Compound	Case	Method	Remark	2D density of O(film)···Rh(electrode) close contacts [per nm²]	Length of the shortest contact between oxygen in the film and rhodium in the electrode [angstrom]	Average O–Rh contact length (O in the film, Rh in the electrode) [angstrom]	2D density of Hf(film)···Rh(electrode) close contacts [per nm²]	Length of the shortest contact between hafnium in the film and rhodium in the electrode [angstrom]	Average Hf–Rh contact length (Hf in the film, Rh in the electrode) [angstrom]
a shorted capacitor of polar (Pca21) Hf0.5Zr0.5O2 (111) between Rh(111) electrodes	6 cation planes thick, ordered alloy, fcc Rh strained to fit the film, abrupt single-domain model, polarization counted from cubic fluorite, with 1/2 O added and 1/2 H added for each outermost cation at its top interface, polarized away from the top interface, at the interface that the polarization points away from	r²SCAN+rVV10	not checked against measurements	13.3	2.04	2.12	2.2	3.53	3.53